With rev-vdW-DF2, we obtain for MoH2(cyclo[C(CHCH3)CHCHCHCH])(EtCp) adsorbed on Mo(110) a shortest bond from adsorbate Mo to surface Mo of 2.67 Å, a shortest bond from adsorbate C to surface Mo of 2.15 Å, a shortest bond from adsorbate H to surface Mo of 1.90 Å, a longest C-C bond length within the adsorbate of 1.52 Å, a longest Mo-C bond length within the adsorbate of 2.43 Å and a longest Mo-H bond length within the adsorbate of 2.07 Å.
With rev-vdW-DF2, we obtain for adsorbed Mo(HCl)NCl3 on β-phase Mo2N(001) with a mixed Mo–N termination (remark: some starts fell apart, so it may be short-lived) a shortest bond from adsorbate Mo to surface Mo of 2.75 Å, a shortest bond from adsorbate Cl to surface Mo of 2.45 Å, a shortest bond from adsorbate N to surface Mo of 2.06 Å, a longest Mo-Cl bond length within the adsorbate of 2.85 Å, a Cl-H bond length within the adsorbate of 1.30 Å and a Mo-N bond length within the adsorbate of 1.74 Å.
Calculations on Mo(PF3)2* on Si-terminated Mo3Si(110) with rev-vdW-DF2 yield a shortest bond from adsorbate Mo to surface Mo of 2.52 Å, a shortest bond from adsorbate Mo to surface Si of 2.59 Å, a Mo-P bond length within the adsorbate of 2.35 Å and a longest F-P bond length within the adsorbate of 1.61 Å.